Formula  Space group  System  Theory  Remark  Result
Ti2MoWGe4Si4  C222  -  LDA  doubtful: it includes the strain energy of another functional's geometry  E_mix (ref. TiWGe2Si2 and TiMoGe2Si2, both F222) -0.356 meV atom⁻¹
VMoS3Se  No. 25  neutral Se(S) center (site 3 of 3), 24-atom cell, from the pure elements  MACE-MPA-0 (machine-learned potential)  doubtful: it includes the strain energy of another functional's geometry  defect formation enthalpy ΔHf 0.43 eV
WTaN2  No. 156  Se(N) center (next to 4 W), 25% Se  AM05  -  electronic DOS in a window of about ±0.4 eV centered on the Fermi energy 0.444 states/eV per atom
(100)-oriented AgPd8Te2 surface  No. 12  13.8 Å film  GGA-PBEsol  -  electronic DOS in a window of about ±0.2 eV centered on the Fermi energy 0.558 states/eV per atom